- silanol-terminated SiO$_2$ (α-cristobalite, (101) face) with 4.9 single ≡Si–OH sites per nm², Si atom (in a molecule with no bond to the surface; bonded to 2 H and 2 N) of intact adsorbed SiH2(NMe2)2, coverage 0.61 per nm²: HSE06 ΔSCF on r²SCAN+rVV10 geometries (remark: not checked against measurements) core-level Si 2p3/2 binding-energy shift (relative to Si bonded to 2 H and 2 N in gaseous SiH2(NMe2)2) 0.50 eV